{"compound": "B3 BeTe", "system": "at 4 GPa", "method": "LDA", "Poisson's ratio (Hill)": 0.257, "aggregate compressional wave velocity V_P [km/s]": 5.045, "aggregate shear-wave velocity V_S [km/s]": 2.886, "θ_D^el [K]": 350.0}